Calculated properties

Q: What does DFT-r2SCAN give for a neutral missing titanium atom (11-fold site) in Ti5Ga4 (space group P63/mcm) (36 atoms per supercell)?
A: The density of states within about 0.4 eV of the Fermi level is 0.918 states/eV per atom.

Q: What does DFT-PBEsol give for a neutral S interstitial in NaBiS2 (space group R-3m) (28-atom cell)?
A: The largest shift of a host atom is 0.872 Å.